Calculated properties

[AM05] monoclinic Cd2Hg4SeS5 (No. 8): energy of mixing from CdHg2S3 and CdHg2Se3 in the Cmc21 structure = 3.434 meV/atom